compound & symmetry & system & method & result \\
\hline
LuScTe2BrCl & Pmm2 & - & HSE06+D3 & lowest optical phonon at the zone centre (negative if imaginary) 46.90 cm⁻¹ \\
NbSn$_3$S$_8$ & P$\bar{3}$m1, No. 164 & - & PBEsol & calculated band gap 0.00 eV \\
InGa3Al2N6 & P3m1 & - & PBEsol & hole mass (harmonic mean over directions) 0.632 m_e; shear modulus (Hill average) 95.04 GPa; Young's modulus (Hill average) 242.4 GPa; elastic constant C11 316.6 GPa; elastic constant C12 120.1 GPa \\
GeSi$_5$ & I$\bar{4}$m2, No. 119 & -1% axial strain in the [110] direction & PBEsol & volume 20.4 Å³/atom \\